Simulation summary

We ran vdW-DF-cx on Pt(Rh) in In3Rh2Hf3 in P-62m, no. 189 (site fraction 1/6) (remark: doubtful) and found that its density of states within about 0.4 eV of the Fermi level is 0.481 states/eV per atom.